Calculated properties

compound	case	theory	remark	adsorption energy relative to that on the clean surface (positive = destabilized) [eV]
CH3 adsorbed on Mo(110) precovered with 2.3 (Cp) per nm²	1.75 nm² cell	optB88-vdW//rev-vdW-DF2	the same calculation in rev-vdW-DF2 missed its lab check on clean surfaces; the clean surface's cell may differ in width	0.00